We ran r2SCAN+rVV10 on orthorhombic FeCs3Se3 (#64) and found that its shortest Fe–Se distance is 2.38 angstrom and its shortest Cs–Se distance is 3.50 angstrom.

We ran r2SCAN+rVV10 on monoclinic CuBaBr3 (#14) and found that its shortest Cu–Br distance is 2.39 angstrom and its shortest Ba–Br distance is 3.28 angstrom.

We ran r²SCAN on monoclinic ScSi2 (#12) and found that its shortest Si–Si distance is 2.29 angstrom and its shortest Sc–Si distance is 2.77 angstrom.

When rhombohedral BaP2TeO8 (#155) is calculated with r²SCAN, the shortest P–O distance is 1.51 angstrom, the shortest Te–O distance is 2.18 angstrom and the shortest Ba–O distance is 2.88 angstrom.